Computed values

* adsorbate-free Cu(100), O atom (bonded to Mo, and to Cu of the surface) of intact adsorbed MoO2Cl2, adsorption density 0.99 nm⁻²: r2SCAN+rVV10 (remark: at best metastable, as a reacted form is lower) O-Mo bond distance 1.73 angstrom, O–Cu bond length to the surface 1.99 angstrom, height relative to the topmost heavy atom of the surface before adsorption 2.1 angstrom
* alpha-Al2O3, nitrogen atom occupying an oxygen lattice site adjacent to a zirconium atom occupying an aluminum lattice site, lowest-energy configuration for each charge state: DFT-HSE06 (remark: the supercell may bias an open shell's anisotropy; its two charges lie on unlike sites or axes; not checked against measurements) Fermi level above EV at which the stable charge state changes between 0 and -1, for a hydrostatic volume change of -1.5% 6.992 eV, Fermi level above EV at which the stable charge state changes between 0 and -1, for a hydrostatic volume change of +1.5% 6.853 eV, CTL (0/-1) referenced to the valence band edge, -2% in-plane biaxial strain on (001) 7.039 eV, CTL (0/-1) referenced to the valence band edge, +2% in-plane biaxial strain on (001) 6.567 eV, defect level E(0/-1) − Ev in the most stable orientation, uniaxially stressed along [100] to -1% strain 6.925 eV, defect level E(0/-1) − Ev in the most stable orientation, uniaxially stressed along [100] to +1% strain 6.848 eV
* bare θ-TaN(0001), ending in Ta, ordered monolayer of the amine C12H27N (R-NH2 → RNH2*, R = dodecyl), 3.84 molecules per nm², 2 per cell: optB88-vdW on rev-vdW-DF2 geometries (remark: not checked against measurements; the uncoated surface has a lower, rebuilt form) energy of reaction per attached molecule starting from the unfunctionalised substrate and the gas (negative if downhill) -2.49 eV
* nitrided SiO2 on 4H-SiC(11-20), Si atom (bonded to 4 C at 1.88 to 1.90 Å; 4.2 Å from the defect's centre; 6.8 Å into the 4H-SiC from the other interface) at interstitial H (charge +1; 7.3 Å into the 4H-SiC from the interface) in a stack: DFT-HSE06 (remark: one small model of the interface) ground-state IAO charge of Si 1.06 e
* SiBr4 on clean monoclinic ZrO2(-111), molecular adsorbate, areal density 0.75 nm⁻²: rev-vdW-DF2//r2SCAN+rVV10 (remark: not checked against measurements; at best metastable, as a reacted form is lower in r2SCAN+rVV10) adsorption energy, defined as E(adsorbate/surface) − E(surface) − E(free adsorbate) -0.70 eV
* single Pd adatom on bare CoSi2(111), ending in a Si-Co-Si trilayer: r2SCAN+rVV10 (remark: this method missed its lab check on metal adatoms) Eb of the adatom relative to the free atom (negative = bound) -5.428 eV
* the reactant complex of the gas-phase abstraction MoO2(acac)2 + OH → MoO2(CH3C(O)CHC(CH2)O)(acac) + H2O, doublet; acac: acetylacetonate: PW6B95-D3(BJ)//ωB97X-D3(BJ) (remark: not checked against measurements) H(298 K) − ΣH(free reactants, 298 K) -38.1 kJ/mol
* Hf(NH)I3(ads) → HfI3(ads) + NH(ads) on mixed-terminated (Hf/N) HfN(100): rev-vdW-DF2 (remark: this method missed its lab check; no saddle was found on the path) energy barrier of the proposed pathway from the adsorbed reactant 2.53 eV
* ordered Hf0.5Zr0.5O2 (space group No. 7), hafnium vacancy defect, M_tot = 1 μ_B at q = -3, M_tot = 0 μ_B at q = -4: DFT-HSE06 (remark: one charge is never the lowest (negative U); such values missed their lab check) emission FWHM at 0 K for electron capture in charge state -3 0.61 eV
* α-cristobalite SiO2(101) surface with 4.9 single silanol groups per nm², band of the Si-O stretch of O bonded to Mo and Si (mixed with the Mo-O stretch of O bonded to Mo and Si; one mode per cell) at the reacting site after the step O-MoCl4* + BEt3 → O-MoEtCl3* + BEt2Cl (earlier: MoCl5 binds at O-H and loses Cl as HCl), slab model with a cell area of 1.6 nm²: r2SCAN+rVV10 (remark: the product may have lower forms) mean bond distance of the stretching bonds 1.653 angstrom, longitudinal interatomic force constant (Cartesian IFC) of the bond 16.7 eV/Å², relative contribution of the named vibration to the band 46 %
* Si2N2O, recoiling N atom, sinoite structure, axes c < b < a, bonded to 3 Si, 200-atom cell at 0 K, kicked along [-0.17 1 -0.64], 54° from pointing at a bonded neighbour, on a line that passes 1.4 Å from the Si atom 1.0 Å ahead: r2SCAN molecular dynamics (remark: this method missed its lab check in oxides; from the kinematics of one head-on collision with a free atom) lowest H ion impact energy that can deliver the threshold recoil for any residual damage 65.5 eV, lowest He ion impact energy that can deliver the threshold recoil for any residual damage 23.7 eV, lowest B ion impact energy that can deliver the threshold recoil for any residual damage 16.7 eV, lowest F ion impact energy that can deliver the threshold recoil for any residual damage 16.8 eV, lowest Ar ion impact energy that can deliver the threshold recoil for any residual damage 21.3 eV, lowest As ion impact energy that can deliver the threshold recoil for any residual damage 30.9 eV
* gaseous Mg(EtCp)(NH2), name: amido(ethylcyclopentadienyl)magnesium: ωB97X-D3(BJ) zero-point energy 4.496 eV
* Aurivillius-phase SrBi2Ta2O9 (space group No. 36), interstitial fluorine: DFT-r2SCAN distance between F and its nearest neighbor Ta in the -1 charge state 2.11 angstrom
* reaction Ru(CH2CHCHCH2)(PhEt)* → Ru(CH2CHCHCH)(PhEt)* + H* on Ru(10-15) precovered with 5.9 NH per nm², 1.69 nm² cell, PhEt: ethylbenzene: RPBE//rev-vdW-DF2 (remark: the layer rearranges into a higher form than its reference, and a lower one may exist; the search may have missed a lower arrangement of the layer; the reactant is unbound in this method, so this means little) Ea from the adsorbed reactant 0.82 eV
* Nb3Al (space group Pm-3n), free-standing 0.64 nm thick (110) film, 7 atomic layers, both faces Nb-terminated and cut 0.92 Å above the next Al layer: DFT-r2SCAN separation of atomic planes 1 and 2 from the top after relaxation 0.829 angstrom, separation of atomic planes 2 and 3 from the top after relaxation 0.890 angstrom, separation of atomic planes 3 and 4 from the top after relaxation 0.892 angstrom
* a-InGaZnO (In:Ga:Zn = 1:4:1), Ga atom (bonded to 4 O; to 5 O without the defect; 2.38 Å from the defect) at an O vacancy (charge +2; the missing O was bonded to 2 Ga and 1 Zn; nearest metals Ga at 1.6 Å, Ga at 2.4 Å, Zn at 2.7 Å, Ga at 3.0 Å and Ga at 3.5 Å): DFT-r2SCAN (remark: not checked against measurements; a learned potential made the glass; includes a lasting rearrangement of the glass; without the cell's charged background, about 0.2 eV higher per unit of positive charge; with the core hole its sign may differ) initial-state ΔBE(Ga 1s) vs. the Ga mean in the defect-free film 0.25 eV, initial-state gallium 1s core-electron binding energy minus that of the same atom without the defect 0.22 eV
* an O vacancy with added N near the interface of amorphous SiO2 on amorphous InGaZnO4, 6.4 Å into the amorphous InGaZnO4 from interface 1: DFT-r2SCAN (remark: one site in one model; shallow levels aren't counted; the defect moves or rebonds away from this site; includes a wider rearrangement of the stack; a more oxidized form may be more stable) stable charge state at the a-InGaZnO4 VBM 5 e
* amorphous ternary oxide containing indium and gallium in a mole ratio of 2 to 1, In atom (with a share of the trapped electrons; neighbours O at 2.22, 2.26, 2.28 and 2.49 Å; nearest metal Ga at 2.80 Å; 2.67 Å from the defect) at interstitial H (charge -1; as a hydroxyl; nearest metals Ga at 2.5 Å, In at 2.7 Å, In at 2.8 Å, In at 3.0 Å and In at 3.1 Å): HSE06 ΔSCF on r2SCAN geometries (remark: not checked against measurements; a learned potential made the glass; it may ionize in a larger cell; metals trap two of the electrons, and in HSE06 such forms are almost never as stable as charge +1; includes a lasting rearrangement of the glass; without the cell's charged background, about 0.2 eV higher per unit of positive charge) indium 3d core-level binding energy minus its mean value in the film without defects -0.13 eV
* adsorbate-free Ta(110), reaction GaMe3 → GaMe2* + Me* (dissociative adsorption), 1.23 nm² simulation cell: rev-vdW-DF2//r2SCAN+rVV10 (remark: not checked against measurements) pre-reaction adsorption energy, negative when bound -1.71 eV, reaction energy ΔE, separated reactants → product -2.67 eV
* gas-phase addition MoO2(acac)2 + SiH2Cl2 → MoO(SiH2ClO)(acac)2Cl, acac: acetylacetonate: transition-state theory with Eckart tunneling on r2SCAN-D4//ωB97X-D3(BJ) (remark: not checked against measurements; part of the path wasn't followed, so the barrier may be higher; may be far slower at low pressure) log₁₀[k∞(100 °C)/(cm³ molec⁻¹ s⁻¹)] -21.4, log₁₀[k∞(200 °C)/(cm³ molec⁻¹ s⁻¹)] -20.3, log₁₀[k∞(300 °C)/(cm³ molec⁻¹ s⁻¹)] -19.6, log₁₀[k∞(400 °C)/(cm³ molec⁻¹ s⁻¹)] -19.0
* polar orthorhombic HfO2 (space group No. 29), aluminum atom occupying a hafnium lattice site adjacent to an oxygen vacancy defect, charge state 0, total spin 1/2, O site with CN = 4 (avg. O–Hf 2.18 Å), point group ≈ C1: DD-PBE0 on HSE06 geometries (remark: the electron may be partly the host's own) sum of Al atomic spin populations 0.00 electrons, sum of Hf atomic spin populations 0.67 electrons, sum of O atomic spin populations 0.33 electrons
* O diffusion toward the bulk at the Ni-terminated (100) face of δ-phase Ni2Si, axis convention b < a < c, the least-bound O of an adlayer with θ(O) = 9.6 nm⁻² (5 per cell), other O atoms remaining on the surface, hop from the preferred adsorption site to the preferred site 0–2.15 Å deep: rev-vdW-DF2 + harmonic transition-state theory (remark: not checked against measurements; metastable, as a structure with another adatom moved lies lower; magnetic, but relaxed without spin; the highest saddle may be that of a move along the surface; the saddle leads to a state with another adatom moved) log₁₀(k/s⁻¹) at 200 °C 6.3, log₁₀(k/s⁻¹) at 300 °C 7.5, log₁₀(k/s⁻¹) at 400 °C 8.4
* the reaction MoF5* → MoF4* + F* on Mo(110) precovered with 7.1 CH3 per nm², 1.12 nm² cell: rev-vdW-DF2 (remark: this method missed its lab check on clean surfaces' barriers; the barrier may be too high, as the path starts above the reactants' lowest state) transition-state energy referenced to the vapor-phase reactant -2.06 eV, change in transition-state energy from the clean surface, with both energies relative to the gas 1.84 eV
* amorphous In-Zn oxide (In:Zn = 1:5), Zn atom (bonded to 4 O; 3.73 Å from the defect) at interstitial H (charge -1; as H on metal; nearest metals Zn at 1.6 Å, Zn at 1.8 Å, Zn at 2.2 Å, Zn at 3.3 Å and Zn at 3.3 Å): DFT-r2SCAN (remark: such values missed their lab check; a learned potential made the glass; usually not the lowest form at this charge; includes a lasting rearrangement of the glass; the sign means little, as η is near 1) ⁶⁷Zn C_Q -18.0 MHz, electric field gradient asymmetry parameter 0.97